{"formula": "half-Heusler LuPtBi (110) surface", "sg": "No. 216", "case": "6.9-Å-thick slab", "xc": "DFT-LDA", "mean density of states in a window of roughly ±0.2 eV centred on E_F [states/eV per atom]": 0.341}
{"formula": "TaMoSe4", "sg": "No. 8", "xc": "GGA-PBE", "mean density of states in a window of roughly ±0.2 eV centred on E_F [states/eV per atom]": 0.526}
{"formula": "Cu3Ni", "sg": "Pm-3m", "case": "(111) surface, 8.2 Å film", "xc": "GGA-PBEsol", "mean density of states in a window of roughly ±0.2 eV centred on E_F [states/eV per atom]": 0.503}
{"formula": "HfZrSe2Te2", "sg": "No. 10", "case": "freestanding sheet, 2 monolayers", "xc": "r2SCAN+D3(BJ)-ATM+SOC", "mean density of states in a window of roughly ±0.2 eV centred on E_F [states/eV per atom]": 0.131}